{"compound": "CdZn2Te3", "space_group": "I-4m2, No. 119", "system": "(100) surface, slab thickness = 11.0 Å", "method": "DFT (PBEsol)", "conduction band minimum below the vacuum level [eV]": 3.66}
{"compound": "AgCd", "space_group": "Pm-3m", "system": "neutral Cd vacancy, 32-atom cell, Ag-rich", "method": "PET-MAD-S 1.6 (machine-learned potential)", "E_f [eV]": 0.82}
{"compound": "Al2PAs", "space_group": "R3m", "system": "Cd substituting for Al (next to 4 As), 1 in 16", "method": "r2SCAN meta-GGA", "remark": "doubtful: it includes the strain energy of another functional's geometry", "substitutional energy [eV]": 1.84}
{"compound": "PtPdSe2S2", "space_group": "P2_1/c, No. 14", "system": "(001) surface, slab thickness = 5.6 Å", "method": "DFT (PBEsol)", "E_surf [J/m^2]": 0.22}
{"compound": "TiSiC2", "space_group": "P6_3mc, No. 186", "system": "neutral H at an interstitial site, 32-atom simulation cell", "method": "DFT (PBE)", "maximum change in position of a host atom [Å]": 0.833}
{"compound": "PdNiAl3", "space_group": "P3m1, No. 156", "system": "(11-20) surface, slab thickness = 6.1 Å", "method": "DFT (PBE)", "remark": "doubtful: it includes the strain energy of another functional's geometry", "E_surf [J/m^2]": 1.59}
{"compound": "Nb2C", "space_group": "Pnma, No. 62", "system": "neutral vacancy on the Nb sublattice (site 1 of 2), 24-atom simulation cell", "method": "DFT (PBEsol)", "DOS near E_F (about ±0.4 eV) [states/eV per atom]": 0.558}
{"compound": "Cs2BrCl", "space_group": "P4/mmm, No. 123", "method": "DFT (PBEsol)", "atomic volume [Å³/atom]": 36.1}
{"compound": "TaSn2S5Se", "system": "neutral Sn antisite on the S site (site 3 of 3) in a sheet, 36-atom host supercell, chemical potentials taken from the elemental phases", "method": "DFT (PBE)", "remark": "doubtful: it includes the strain energy of another functional's geometry", "E_f [eV]": 1.27}
{"compound": "Bi2TiWO8", "space_group": "C2", "system": "N substituting for O (site 4 of 4), 6.25% N", "method": "SCAN", "net spin magnetisation per cell [μ_B]": 1, "highest spin moment of any atom [μ_B]": 0.575}
{"compound": "Zn2SSe", "space_group": "P3m1, No. 156", "system": "As replacing Se, 11.1% As doping, +3% biaxial strain in the (0001) plane", "method": "B3LYP", "net spin magnetisation per cell [μ_B]": 1, "highest spin moment of any atom [μ_B]": 0.213}
{"compound": "GeSi3", "space_group": "Pmn2_1, No. 31", "system": "(100) surface, d_slab = 3.9 Å, hydrogen termination", "method": "HSE06@PBE", "calculated bandgap [eV]": 2.83}